First-principles data

crystal	space group	system	method	remark	result
wurtzite GaN	P63mc	Ca on Ga's site next to interstitial Ga, charge +2, atom: Ca with 6 N at 2.09 to 2.65 Å and 5 Ga at 2.48 to 2.63 Å, part of the defect	r2SCAN ΔSCF	such values missed their lab check, which had only other elements	Ca 2p core-level shift with respect to Ca_Ga in the -1 charge state 1.29 eV; initial-state component of the Ca 2p XPS chemical shift, referenced to calcium substituting for gallium in the -1 charge state 1.65 eV; final-state relaxation contribution to the Ca 2p BE shift (reference: Ca on the Ga sublattice at charge -1) -0.36 eV
bixbyite yttria	-	F_O–Ca_Y complex, charge 0, on the Y site with 6 O at 2.28 Å, atom: Ca with 5 O at 2.29 to 2.36 Å and 1 F at 2.43 Å, part of the defect	PBEsol ΔSCF on r2SCAN geometries	such values missed their lab check, which had only other elements	Ca 2p core-level shift with respect to Ca_Y in the -1 charge state 0.47 eV
monoclinic zirconium dioxide	-	Si_Zr–Ca_Zr complex, charge -2, atom: Ca with 7 O at 2.20 to 2.43 Å, part of the defect	HSE06 ΔSCF on r2SCAN geometries	such values missed their lab check, which had only other elements	Ca 2p core-level shift with respect to Ca_Zr in the -2 charge state 0.51 eV